According to r²SCAN with HSE06 band edges, O vacancy in LiBO2 (I-42d) (remark: further charges may be stable) has a (0/+2) level relative to the valence band maximum of 4.28 eV and a (0/+2) level's depth below the conduction band minimum of 4.93 eV. According to r²SCAN with HSE06 band edges, a P substitutional on As (P_As) in As₅Co₅Ta₄ (I4̄, #82) (8g site at (0.09, 0.21, 0.75)) has a (+1/+2) level relative to the valence band maximum of 0.14 eV, a (+1/+2) level's depth below the conduction band minimum of 1.74 eV, a (0/+1) level relative to the valence band maximum of 0.73 eV and a (0/+1) level's depth below the conduction band minimum of 1.15 eV. At the HSE06 level, a complex of a S substitutional on O and a C substitutional on O (S_O–C_O) in m-hafnium(IV) oxide (remark: C_O–S_O(+4) may not be converged; a level of C_O–S_O may be missing) shows a (+2/+4) level relative to the valence band maximum of 2.49 eV and a (+2/+4) level's depth below the conduction band minimum of 3.20 eV. At the HSE06 level, a native H interstitial (Hᵢ) in H₃KO₈Se₂ (P2₁/c, #14) shows a (-1/+1) level relative to the valence band maximum of 2.80 eV and a (-1/+1) level's depth below the conduction band minimum of 3.03 eV. According to HSE06, a Ba vacancy (V_Ba) in hexagonal perovskite Ba₅O₁₅Ta₄ (site at 0 0 0, multiplicity 1, Wyckoff letter a) has a (-2/-1) level relative to the valence band maximum of 0.73 eV and a (-2/-1) level's depth below the conduction band minimum of 3.80 eV. At the HSE06 level, B vacancy in Ba2Sc2(B2O5)(BO3)2 (C2/c) (site 8f at 0.05 0.33 0.91) shows a (-3/-1) level relative to the valence band maximum of 2.81 eV and a (-3/-1) level's depth below the conduction band minimum of 2.51 eV. According to r²SCAN with HSE06 band edges, an O vacancy (V_O) in Cd₂OSe (I4̄2d, #122) (remark: further charges may be stable) has a (0/+2) level relative to the valence band maximum of 0.76 eV and a (0/+2) level's depth below the conduction band minimum of 0.08 eV. According to HSE06, an O vacancy (V_O) in Ba₄O₁₅Sn₅Sr (R3̄m, #166) (site multiplicity 9, Wyckoff letter e, coordinates 0.5 0 0) (remark: further charges may be stable; The perfect crystal gains by a distortion that a defect or a carrier set off in another calculation, so it is probably unstable at 0 K, and these numbers are for the undistorted form) has a (+1/+2) level relative to the valence band maximum of 2.55 eV, a (+1/+2) level's depth below the conduction band minimum of 0.07 eV, a (0/+1) level relative to the valence band maximum of 2.60 eV and a (0/+1) level's depth below the conduction band minimum of 0.02 eV.